First-principles data

## FeCoNi2 intermetallic (space group P-3m1, no. 164)
AM05 results
density of states N(E) averaged over approximately EF ± 0.2 eV: 1.024 states/eV per atom
average Fermi velocity: 2.956 10⁵ m/s
spin polarisation in the vicinity of the Fermi level: -62.77 %
largest local spin magnetic moment μ_spin: 2.410 μ_B

## Cr3Ir (space group Pm-3n), +1.6% uniaxial strain along [110]
DFT (LDA) results
density of states N(E) averaged over approximately EF ± 0.2 eV: 1.500 states/eV per atom

## A15 GaMo3
WC results
density of states N(E) averaged over approximately EF ± 0.2 eV: 0.447 states/eV per atom

## Pt4GeSi3 (space group Pm), +0.5% biaxial strain in the (010) plane
DFT (PBEsol) results
density of states N(E) averaged over approximately EF ± 0.2 eV: 0.234 states/eV per atom
strain energy: 0.425 meV atom⁻¹
average of the two in-plane principal stresses (tension taken as positive): 1.026 GPa

## tin platinum telluride (SnPt2Te6) (space group P-3m1, no. 164)
LAK results
density of states N(E) averaged over approximately EF ± 0.2 eV: 0.418 states/eV per atom

## ReCuS2Se2 (space group P3m1, no. 156)
RPBE results
density of states N(E) averaged over approximately EF ± 0.2 eV: 0.858 states/eV per atom

## ruthenium platinum nickel germanide (RuPtNi2Ge4) (space group Pm, no. 6), +2.4% biaxial strain in the (001) plane, other dimensions held
DFT (PBEsol) results
density of states N(E) averaged over approximately EF ± 0.2 eV: 0.326 states/eV per atom
strain energy: 19.09 meV atom⁻¹
average of the two in-plane principal stresses (tension taken as positive): 8.307 GPa

## tungsten mononitride (WN) (space group C2/m, no. 12)
DFT (PBE) results
density of states N(E) averaged over approximately EF ± 0.2 eV: 0.172 states/eV per atom
average Fermi velocity: 3.970 10⁵ m/s
relative energy vs. the I4/mmm polymorph: -23.61 meV atom⁻¹

## GeSiCSn (space group R3m, no. 160)
rSCAN results
density of states N(E) averaged over approximately EF ± 0.2 eV: 0.024 states/eV per atom

## calcium hafnium cadmium antimonide (CaHfCd4Sb4) (space group P2/m, no. 10)
DFT (PBE) results
remark: doubtful
density of states N(E) averaged over approximately EF ± 0.2 eV: 0.322 states/eV per atom

## hcp Re (space group P63/mmc)
DFT (PBEsol) results
density of states N(E) averaged over approximately EF ± 0.2 eV: 0.788 states/eV per atom
polycrystalline shear modulus in the Voigt-Reuss-Hill approximation: 190.2 GPa
Young's modulus E in the Hill approximation: 491.4 GPa
elastic stiffness c11: 656.5 GPa
elastic stiffness c12: 285.9 GPa
elastic stiffness c13: 234.1 GPa
measured: shear modulus = 179 GPa (hcp, 298 K), Young's modulus = 470 GPa (soft), C11 = 612.6 GPa (single crystal, 298 K), C12 = 270 GPa (single crystal, 298 K, adiabatic), C13 = 205.57 GPa (hcp, single crystal, 298 K, adiabatic)

## MnCoNi6 intermetallic (space group R-3m, no. 166)
DFT (PBEsol) results
density of states N(E) averaged over approximately EF ± 0.2 eV: 1.358 states/eV per atom
spin polarisation in the vicinity of the Fermi level: -37.20 %
largest local spin magnetic moment μ_spin: 3.114 μ_B

## VTiMoNbSi4 (space group Pmm2, no. 25), +2.4% biaxial strain in the (010) plane
DFT (PBEsol) results
density of states N(E) averaged over approximately EF ± 0.2 eV: 0.609 states/eV per atom
strain energy: 9.689 meV atom⁻¹
average of the two in-plane principal stresses (tension taken as positive): 4.125 GPa

## δ-vanadium(III) nitride
DFT (r2SCAN) results
density of states N(E) averaged over approximately EF ± 0.2 eV: 0.830 states/eV per atom
average Fermi velocity: 4.438 10⁵ m/s

## Mn3Ge (space group P63/mmc)
DFT (PBE) results
remark: doubtful
density of states N(E) averaged over approximately EF ± 0.2 eV: 0.908 states/eV per atom
spin polarisation in the vicinity of the Fermi level: 20.33 %

## ordered Sn0.5Ge0.5 (space group I-4m2, no. 119), at 6 GPa
PBEsol+SOC results
density of states N(E) averaged over approximately EF ± 0.2 eV: 0.391 states/eV per atom
average Fermi velocity: 13.19 10⁵ m/s